crystal	symmetry	case	method	remark	computed band gap Eg [eV]	observed
TmWO₃(PO₄)	P1̄, no. 2	-	r2SCAN+rVV10	4f levels left out	3.3	-
Mn₇Fe₁₆O₃₂	P1̄, no. 2	-	r2SCAN+U	-	0.8	-
RbZnAlF₆	Imma, no. 74	-	HSE06	-	7.3	-
HfAlC	P3, no. 143	-	r2SCAN	-	0.0	-
RaMn₂N₂	I4/mmm, no. 139	-	HSE06	-	1.6	-
Cs₇Sn₇SbSe₁₂	R3, no. 146	-	rev-vdW-DF2	-	1.3	-
ScMgCF	P6₃mc, no. 186	-	r2SCAN	-	2.3	-
LiFeAlH6	P31c	-	r2SCAN	-	1.8	-
Zr₉VO₂₀	P1, no. 1	-	HSE06	-	3.2	-
SrF₂ (strontium fluoride)	P4/nmm, no. 129	-	HSE06	-	8.7	-
Cu₂Te₃	P3̄m1, no. 164	NSP calculation	r2SCAN+rVV10	-	0.0	-
ordered Ta₀.₅Nb₀.₅Sb	Imm2, no. 44	-	r2SCAN+rVV10	-	0.0	-
Cu₂Te (copper(I) telluride)	R3̄m, no. 166	-	r2SCAN+rVV10	-	0.0	Cu2Te (phase not stated): optical gap = 1.08 eV
AgCu₂AsS₄	I4̄2m, no. 121	-	HSE06	-	1.2	-
ScAl3C3	P63/mmc	-	HSE06	-	0.7	-
Nb₂Mn₃Te	C2, no. 5	-	r2SCAN	-	0.0	-
Pt₂WO₅	Cm, no. 8	-	r2SCAN	-	0.0	-
Cr₃O₅	C2/c, no. 15	-	r2SCANh	-	0.9	-
Co₂PdPtGe₂	Amm2, no. 38	-	r2SCAN	-	0.0	-
Ba₅Zr₂P₃	Pc, no. 7	-	r2SCAN	-	0.0	-
Tl₂MoO₆	C2/c, no. 15	-	r2SCAN	-	1.5	-
LaWN₂	P4/mmm, no. 123	-	r2SCAN	-	0.0	-
Ba2SnF8	C2/m	-	HSE06	-	6.7	-
HfGeTe₃	Pnma, no. 62	-	HSE06	-	0.6	-
Ga₂TaSe₅	P6₃/mmc, no. 194	-	r2SCAN+rVV10	-	0.0	-
Zn₃BN₃	R3c, no. 161	-	r2SCAN	-	1.4	-
KZnSb	P6₃/mmc, no. 194	-	G0W0 with spin-orbit coupling	-	1.3	-
Fe₃Pt₄Cu	P4/mmm, no. 123	-	r2SCAN	-	0.0	-
K₂Cd₄MnO₄(ClO₄)(OH)₈	P1, no. 1	-	HSE06	-	1.8	-
Ca₅Cr₃O₁₃	P6₃/m, no. 176	-	r2SCAN	-	0.0	-
V2ZnN	P63/mmc	no spin	r2SCAN	-	0.0	-
InSb (indium antimonide)	P4₂/mnm, no. 136	NSP calculation	r2SCAN+rVV10	-	0.2	InSb (ZnS type, F-43m): band gap = 0.17 eV (298 K)